Compound & Space group & System & Method & Remark & Result \\
\hline
triclinic Ba2AuN2 & #2 & neutral N vacancy (VN), 30-atom cell & AM05 & - & D(E) averaged from about 0.4 eV below to about 0.4 eV above E_F 0.498 states/eV per atom \\
hexagonal RbAmCO5 & #194 & Hf atom occupying an Am lattice site (HfAm), 1 in 6 & r²SCAN & doubtful & D(E) averaged from about 0.4 eV below to about 0.4 eV above E_F 0.203 states/eV per atom; DOS spin polarization near E_F 97.61 % \\
trigonal Y3PdAuAgIn3 & #143 & - & HSE06 & - & D(E) averaged from about 0.4 eV below to about 0.4 eV above E_F 0.367 states/eV per atom \\
hexagonal Hf4GaAsN2 & #187 & - & HSE06 & - & D(E) averaged from about 0.4 eV below to about 0.4 eV above E_F 0.250 states/eV per atom \\